Calculated properties

According to SCAN+rVV10, RbKNaSb (space group F-43m) has a theoretical Eg of 1.34 eV.